Calculated properties

At the LDA level, Ga₄PBiSb₂ (I4̄, tetragonal) shows a ΔH_f of -0.11 eV per atom.

According to r2SCAN, Mg₂GeSiN₄ (Pc, monoclinic) (at p = 10 GPa) has a volume per atom of 10.6 Å³/atom.

According to PET-OMat-S (machine-learned potential), Hf3Si3N8 (Pm) has a volume per atom of 13.5 Å³/atom.

At the bond-order (force field) level, Cd2ZnTe3 (Cmc21) (+1% biaxial strain in the (010) plane) shows a volume per atom of 32.1 Å³/atom.